Simulation summary

- a-MgSiO₃, reaction Si-O + HF → Si-F + H-O of one molecule with one Si-O bond, at one 1.59 Å bond picked for a low transition state, with the attacked Si bonded to 4 O, and the leaving O to 1 Si and 2 Mg at angles of 90° and 135° to the bond, in the product: r2SCAN+rVV10 (remark: a learned potential made the glass; other bonds change too; the attacked bond doesn't fully break) Si–O distance (attacked atom to leaving atom) 1.74 Å, r(Si_attacked–F_molecule) 1.80 Å, F(molecule)–H(transferred) distance 1.93 Å, distance between the leaving O and the transferred H 0.97 Å
- low-k organosilicate glass (SiCOH) with a 2:3 CH3:Si ratio (Si₂₇C₁₈O₄₅H₅₄ supercell), reaction Si-O + HCl → Si-Cl + H-O of one molecule with one Si-O bond, initial state with the molecule adjacent, one site selected for a low TS, site geometry: d(Si–O) = 1.65 Å, ∠Si–O–Si = 127°, neighbors: 3 O + 1 C (attacked Si), 2 Si (leaving O): r2SCAN+rVV10 (remark: the glass is a bond-switching model) Si–O distance (attacked atom to leaving atom) 1.67 Å, r(Si_attacked–Cl_molecule) 3.58 Å, Cl(molecule)–H(transferred) distance 1.31 Å, distance between the leaving O and the transferred H 1.75 Å
- a-Si₄O₅N₂, reaction Si-O + NH3 → Si-NH2 + H-O of one molecule with one Si-O bond, in the final state after cleaving one typical 1.61 Å bond of a 131° Si–O–Si bridge, attacked Si center with 3 O and 1 N ligands, leaving O linked to 2 Si: r2SCAN+rVV10 (remark: a learned potential made the glass; the attacked bond doesn't fully break) Si–O distance (attacked atom to leaving atom) 1.94 Å, r(Si_attacked–N_molecule) 1.69 Å, N(molecule)–H(transferred) distance 2.52 Å, distance between the leaving O and the transferred H 0.97 Å
- borophosphosilicate glass with three B and two P to 14 Si (modelled as Si28B6P4O75), reaction Si-O + H2 → Si-H + H-O of one molecule with one Si-O bond, at one 1.6 Å bond picked for a low transition state, with the attacked Si bonded to 4 O, and the leaving O to 2 Si at an angle of 149° to the bond, with the molecule beside it, before it reacts: r2SCAN+rVV10 (remark: the glass is a bond-switching model) Si–O distance (attacked atom to leaving atom) 1.60 Å, separation between the Si under attack and the incoming molecule's attacking H 4.92 Å, internuclear distance r between the attacking and transferred H atoms of the molecule 0.74 Å, distance between the leaving O and the transferred H 3.32 Å